Calculated properties

Compound	Space group	System	Method	Result
SnSiO₄(100) surface	Pmn2₁	7.4 Å film	HSE06@PBE	computed band gap 2.24 eV
RhCo(112̄0) surface	P6̄m2	6.6 Å film	revPBE	magnetization M 1.40 μ_B/atom
MnP-type PtSi(100) surface	-	8.5 Å film	RPBE	density of electronic states g(E) within roughly 0.2 eV on either side of the Fermi level 0.333 states/eV per atom
AlNO₄(100) surface	I4̄	9.2 Å film	PBE+D3	E_vac − E_VBM 7.32 eV
Na₂MgSiO₄	Pc	neutral V_{Na} center (site 2 of 2), 32-atom cell, from the pure elements	MACE-MPA-0 (machine-learned potential)	energy of formation 3.30 eV
ScZnAlO₄	R3m	-	rigid-ion Morse (force field)	mean atomic volume 11.6 Å3/atom
NiHg₂CdPb₂(112̄0) surface	R3̄m	9.3 Å film	DFT (PBEsol)	density of electronic states g(E) within roughly 0.2 eV on either side of the Fermi level 0.529 states/eV per atom
MgCdO₂	P3m1	-	DFT (PBEsol)	computed band gap 0.75 eV